Computed values

| compound | space group | functional | result |
|---|---|---|---|
| Mn2HfSe6 | C2/m | r²SCAN+rVV10 | electron effective mass along b 0.91 m_e; effective mass m_n* for electrons 21° away from [101] 6.2 m_e; effective mass m_n* for electrons 7° away from [10−1] 16 m_e |
| sodium titanium vanadium selenide (Na2TiV2Se6) | P-1 | r²SCAN | electron effective mass m_e* at 3° from c 2.1 m_e; electron effective mass at 19° from the normal to the bc plane 3.7 m_e; effective mass m_n* for electrons 21° away from [1−10] 11 m_e |
| KGe3As3 | Pnma | r²SCAN+rVV10 | electron effective mass along b 0.16 m_e; m_e* along a 0.99 m_e; m_e* along c 1.2 m_e |
| C4H2N3O4Rb | P21/c | r²SCAN+rVV10 | electron effective mass m_e* at 3° from c 2.8 m_e; electron effective mass along b 4.3 m_e; electron effective mass at 3° from the normal to the bc plane 6.2 m_e |